DFT results

We ran B3LYP-D4/C-PCM on Si-Si bond cleavage in SiF₃-SiH₃ (a cluster model of silicon) by HF in aqueous solution (associative attack at 1 molar etchant, with 3 more water molecules included explicitly) (remark: this method missed its lab check; a lower path may exist) and found that its rise in G at 25 °C evaluated between the same two points as the ωB97M-V barrier is 130.5 kJ/mol.
When slip by 1/2[1-10] on (111) in SiC in F4̄3m, cubic (shuffle set, 2% biaxial compressive strain in the slip plane) is calculated with r²SCAN (remark: not checked against measurements), the unstable stacking fault energy γ_usf with in-plane relaxation also allowed is 3710 mJ/m² and the fractional slip displacement at the energy maximum, with lateral as well as normal relaxation is 0.5.
We ran DD-PBE0 on HSE06 geometries on a substitutional As impurity at the O site in m-ZrO₂ (charge 0, spin 1/2, on the O site with 3 Zr at a mean 2.09 Å, about C1 symmetry, nucleus: O with 4 Zr at 2.10 to 2.35 Å, 2.88 Å from the atom with the most spin) (remark: this charge is never the stable one) and found that its a_iso(¹⁷O) is -9.38 MHz, its oxygen-17 anisotropic hyperfine constant b, defined by A∥ = a + 2b is -2.14 MHz, its ¹⁷O nuclear quadrupole coupling e²Qq/h is -1.09 MHz and its N↑ − N↓ in the atom's Voronoi cell is 0.017 electrons.
When the gas-phase dissociative ionization e⁻ + IrCp(CO)(PMe3) → IrCp(PMe3)⁺ + CO + 2 e⁻ is calculated with PBE0-D3(BJ)//ωB97X-D3(BJ) (remark: not checked against measurements), the thermochemical threshold Eth(0 K) is 9.03 eV.
We ran PW6B95-D3(BJ)//ωB97X-D3(BJ) on the reactant complex of the gas-phase oxidative addition RhCp + SiH2Cl2 → Rh(SiH2Cl)CpCl (triplet spin state) (remark: not checked against measurements) and found that its ΔH(298 K) relative to separated reactants is -125.7 kJ/mol.
We ran PBEsol on r²SCAN+rVV10 geometries on the short-circuited W(110)/Pca2_1-Hf₀.₅Zr₀.₅O₂(001)/W(110) heterostructure (8 cation planes thick, ordered alloy, bcc W strained to fit the film, abrupt single-domain model, polarization counted from cubic fluorite, with Ta in place of all the outermost cations and 1/2 O added for each outermost cation at its top interface, polarized away from the top interface) (remark: not checked against measurements) and found that its Ez in the film (+z along the out-of-plane polarization) is 0.1 MV/cm.
When the reaction O-[C3H9Si]* + Ru(EtCp)2 → O-Ru(EtCp)* + [C3H9Si]EtCp (Ru(EtCp)2 = bis(ethylcyclopentadienyl)ruthenium) at a full inhibitor layer of hexamethyldisilazane (bound by SiMe3(NHSiMe3) + H* → SiC3H9* + SiC3H11N; 0.7 per nm²) on methylated amorphous SiO2 (a model of SiOCH), with 2.8 Si-CH3 and 1.4 OH per nm² (1.45 nm² cell, gas at 10 Pa) is calculated with transition-state theory on HSE06-D3(BJ)//r²SCAN+rVV10 (remark: not checked against measurements; from a constrained structure, not a true saddle; one patch of a glass that a learned potential made; the final products' energy is unknown; the slab may have a lower form; with estimated vibrations), the log10(r_net / s⁻¹) per site at 150 °C, competing reactions neglected is -46.9, the log10(r_net / s⁻¹) per site at 250 °C, competing reactions neglected is -38.2 and the log10(r_net / s⁻¹) per site at 350 °C, competing reactions neglected is -32.2.
When F-substituted, initially bare wurtzite ZnO(101̄0) (0.7 O nm⁻² removed, 2 F added per O removed) (1.34 nm^2 surface supercell) is calculated with HSE06//r²SCAN+rVV10, the change in vacuum level on surface modification, aligned to the potential in the slab interior is 0.24 eV.
When an In atom (bonded to 5 O; 3.33 Å from the defect) at interstitial H (charge +1; as a hydroxyl; nearest metals In at 2.5 Å, In at 2.6 Å, In at 2.7 Å, In at 2.7 Å and In at 3.0 Å) in amorphous In-Ga-Zn-O (In:Ga:Zn = 5:1:3) is calculated with LAK on r²SCAN geometries (remark: such values missed their lab check, which had only other elements; a learned potential made the glass; the sign means little, as η is near 1), the nuclear quadrupole interaction constant C_Q(¹¹⁵In) is -215 MHz.
When a Zn atom (bonded to 4 O; 2.16 Å from the defect) at an O vacancy holding one H (charge -1; as H on metal; the missing O was bonded to 2 In and 1 Zn; nearest metals In at 1.6 Å, In at 1.8 Å, Zn at 2.2 Å, Zn at 2.6 Å and In at 3.4 Å) in low-density amorphous structure of InGaZnO₄ at 5.24 grams per cubic centimetre is calculated with LAK on r²SCAN geometries (remark: such values missed their lab check; a learned potential made the glass; metals trap two of the electrons, and in HSE06 such forms are almost never as stable as charge +1; the sign means little, as η is near 1), the ⁶⁷Zn NMR quadrupolar coupling parameter C_Q is -19.9 MHz.
When a surface Ru atom (bonded to H, 6 Al and 4 Ru, and to Al of the adsorbate; 0.1 Å above the adsorbate-free surface's top heavy atom; one of 2 alike) beside intact adsorbed AlH3(NMe3) on bare RuAl(110) (coverage 1.00 per nm²) is calculated with r²SCAN ΔSCF on r²SCAN+rVV10 geometries (remark: its lab check passed, but had no case like this; partly dissociated, with a bond stretched by over 18%), the EB(Ru 3d5/2) − EB(substrate Ru 3d5/2) is 0.32 eV, the Ru 3d5/2 initial-state shift vs. the substrate line is 0.26 eV and the final-state contribution to the Ru 3d5/2 core-level shift relative to the substrate peak is 0.06 eV.
We ran transition-state theory on rev-vdW-DF2//r²SCAN+rVV10 on (cyclopentadienyl)tris(dimethylamido)zirconium adsorbed on amorphous HfO₂ with 6.7 OH per 100 Å² of surface (simulation cell cross-section 1.19 nm²) (remark: not checked against measurements; includes a rearrangement of the surface; one patch of a glass that a learned potential made) and found that its Arrhenius activation energy for molecular desorption (250 °C) is 1.33 eV, its base-10 logarithm of the rate constant for desorption of the intact molecule in s⁻¹ at 150 °C is 6.6, its base-10 logarithm of the rate constant for desorption of the intact molecule in s⁻¹ at 250 °C is 9.6, its base-10 logarithm of the rate constant for desorption of the intact molecule in s⁻¹ at 350 °C is 11.6 and its base-10 logarithm of the rate constant for desorption of the intact molecule in s⁻¹ at 450 °C is 13.1.
When gaseous SnFI (name: fluoroiodotin) is calculated with r²SCAN-D4//ωB97X-D3(BJ) (remark: not checked against measurements), the vertical ionization potential is 9.47 eV, the IE_ad is 9.21 eV and the adiabatic electron affinity Eea is 1.61 eV.
When the gas-phase DEA reaction ZrH₃Cl + e⁻ → ZrH₂Cl⁻ + H is calculated with CCSD(T)//ωB97X-D3(BJ) (remark: not checked against measurements; a ground state's spin is unsure), the thermochemical threshold Eth(0 K) is 2.02 eV.
We ran rev-vdW-DF2 on one O atom filling a single Ir vacancy 0.3 Å beneath the Al/Ir-terminated (110) facet of IrAl (O moves off-site on relaxation) (remark: metastable, as the impurity lies lower away from the site) and found that its height h of O above the top atoms of the bare surface is 0.99 Å, its O off-centering distance is 2.25 Å, its nearest-neighbor O–Al distance is 1.75 Å, its nearest-neighbor O–Ir distance is 2.00 Å, its AIM atomic charge q_O is -1.18 e and its max. host atom displacement is 0.18 Å.
When B1 MgO with 4 substitutional Ba on the Mg sublattice per 16-formula-unit supercell (one SQS realization, zero-stress geometry, s.g. P1) is calculated with r²SCAN+rVV10 (remark: not checked against measurements; the rock-salt cell is probably only metastable; the rock-salt cell is partly reconstructed), the CN_eff(Mg) is 4.6, the maximum Mg displacement from the ideal position is 0.92 Å and the maximum O displacement from the ideal position is 1.06 Å.
We ran CCSD(T)//ωB97X-D3(BJ) on gaseous hmds (name: bis(trimethylsilyl)aminyl radical) (remark: not checked against measurements) and found that its ionization energy (adiabatic, cation rearranged) is 5.62 eV, its electron affinity (vertical) is 2.16 eV and its first VDE of the corresponding monoanion is 3.24 eV.
We ran r²SCAN on an O atom (bonded to 2 In and 2 Zn; 2.65 Å from the defect) at an O vacancy holding two H (charge 0; as two H on metals; the missing O was bonded to 4 Zn; nearest metals Zn at 1.9 Å, Zn at 2.0 Å, Zn at 2.1 Å, Zn at 2.1 Å and Zn at 3.7 Å) in amorphous In-Ga-Zn-O (In:Ga:Zn = 1:1:4) (remark: not checked against measurements; a learned potential made the glass; includes a lasting rearrangement of the glass; with the core hole its sign may differ) and found that its initial-state O 1s core-level shift (CLS) from the mean O binding energy in the defect-free film is -0.30 eV and its initial-state O 1s core-level binding energy shift relative to the same atom in the defect-free structure is -0.44 eV.
When the gas-phase reaction Ge2H6 + NH3 → GeH2(GeH3)(NH2) + H2 is calculated with r²SCAN-D4//PBE0-D3(BJ) (remark: not checked against measurements; the barrier from the reactants' complex may be much higher), the single-step enthalpy barrier at 298 K from separated reactants is 187.0 kJ/mol.
When the gas-phase electron–GeH₃(OH) collision process yielding the GeH₂(OH)⁺ fragment ion, a neutral H atom and 2 free electrons is calculated with CCSD(T)//ωB97X-D3(BJ) (remark: not checked against measurements), the thermochemical threshold Eth(0 K) is 11.05 eV.
When monoclinic (P21/c) HfO2 with Al on 12.5% of the cation sites and compensating vacancies on 3.12% of the O sites, with the dopants clustered on neighbouring sites (Hf₂₈Al₄O₆₂ supercell, zero stress) is calculated with HSE (remark: not checked against measurements), the shortest cell edge in the pseudocubic setting is 5.101 Å, the intermediate axis length of the pseudocubic unit cell is 5.115 Å and the largest pseudocubic lattice parameter is 5.274 Å.
We ran GGA-PBEsol on an isolated Cu adatom on 2 ML of pseudomorphic Ta on W(110) (remark: the same calculation in r2SCAN+rVV10 missed its lab check on metal adatoms; the added element's arrangement is assumed) and found that its adatom binding energy relative to the free atom (negative = bound) is -3.997 eV.
We ran rev-vdW-DF2 on the OSiO adsorbate on the Al/Co-terminated CoAl(110) facet and found that its Bader net charge Q_ads is -1.21 e, its Δφ on adsorption at 0.91 nm² per adsorbate is 0.48 eV and its maximum harmonic vibrational wavenumber of the adsorbate is 997 1/cm.
When HfSi in Pnma, orthorhombic (0.2 at.% Si-rich) is calculated with RPBE + dilute-defect thermodynamics (remark: the same calculation in r2SCAN missed its lab check on diffusion in compounds; a lower path may exist), the effective activation energy for diffusion along b via the Si antisite-vacancy pair at 300 °C (formation + migration) is 3.02 eV and the Ea^eff (Hf_i, b axis, 300 °C), formation + migration is 10.68 eV.